First-principles data

We ran rigid-ion Morse (force field) on LiNbO3-type ZnGeO3 (uniaxially strained by +2% along [11-20]) and found that its energy relative to the unstrained cell is 3.853 meV/atom and its uniaxial stress, positive in tension is 6.452 GPa.
We ran PBEsol on Al1 As3 Ga2 (No. 119) ((001) in-plane biaxial strain of +2%) and found that its energy relative to the unstrained cell is 5.867 meV/atom and its mean in-plane stress, positive in tension is 2.084 GPa.
When In1 Pd3 (No. 221) ((111) in-plane biaxial strain of +0.75%) is calculated with MACE-MPA-0 (machine-learned potential), the energy relative to the unstrained cell is 1.216 meV/atom and the mean in-plane stress, positive in tension is 1.525 GPa.
When Cd3 S4 Se1 Zn2 (No. 160) (uniaxially strained by -1.5% along [11-20]) is calculated with Stillinger-Weber (force field), the energy relative to the unstrained cell is 1.708 meV/atom and the uniaxial stress, positive in tension is -1.558 GPa.
We ran PBEsol on Ag1 S1 Se1 Y1 (No. 156) ((0001) in-plane biaxial strain of +0.5%) and found that its energy relative to the unstrained cell is 0.389 meV/atom and its mean in-plane stress, positive in tension is 0.526 GPa.
We ran PBEsol on Hf1 Te1 (No. 109) (shear strain of +2.25% between the [110] and [001] directions) and found that its energy relative to the unstrained cell is 1.775 meV/atom and its shear stress is 1.147 GPa.
We ran PBEsol on B1 AlN ((111) in-plane biaxial strain of -1%) and found that its energy relative to the unstrained cell is 3.891 meV/atom and its mean in-plane stress, positive in tension is -7.540 GPa.
We ran SevenNet-0+D3(BJ) (machine-learned potential) on B2 Ba1 Mg1 O5 (No. 5) ((100) in-plane biaxial strain of +0.5%) and found that its energy relative to the unstrained cell is 0.208 meV/atom and its mean in-plane stress, positive in tension is 0.504 GPa.